DFT results

Q: What does rev-vdW-DF2 give for TiZrSiGe (Pmmm)?
A: The theoretical VBM–CBM gap is 0.0 eV.

Task: estimate the r2SCAN meta-GGA result for Ta5Mn4Ni (P4/mmm) (+2% biaxial strain in the (001) plane).
Answer: a 3.112 angstrom, c 14.95 angstrom, density ρ 13.57 g/cm3, ⟨dNN⟩ 2.653 angstrom, minimum first-shell distance around Ta 2.637 angstrom and maximum first-shell bond length around tantalum 2.677 angstrom

Q: What does DFT (PBEsol) give for L12 Pt3Fe (+1.6% equibiaxial strain in (001), other strain components zero) (remark: not the ground state)?
A: The net magnetic moment μ is 1.1 μ_B/atom.
When unstrained Pt3Fe (disordered fcc, Fm-3m) is measured, the saturation moment per atom is 1 μB (disordered by cold working, low temperature).

Task: estimate the r2SCAN meta-GGA result for Ru6AgCo (P2/m).
Answer: enthalpy of formation 0.3 eV atom⁻¹

Q: What does r2SCAN meta-GGA give for AlZnIr2 (Fm-3m)?
A: The a is 5.999 angstrom, the density ρ is 14.67 g/cm3 and the ⟨dNN⟩ is 2.598 angstrom.

Task: estimate the CHGNet 0.3.0 (machine-learned potential) result for MgBaSeSO8 (R3) (10 GPa).
Answer: mean atomic volume 12 Å^3/atom

Q: What does r2SCAN meta-GGA give for AlPtZr (P-62m) (remark: doubtful: it relaxed to a cell whose proportions differ from the given one's by over 8%)?
A: The mean atomic volume is 18 Å^3/atom.

Q: What does r2SCAN meta-GGA give for Cd4PbS3Se2 (Imm2)?
A: The enthalpy of formation is -0.7 eV atom⁻¹.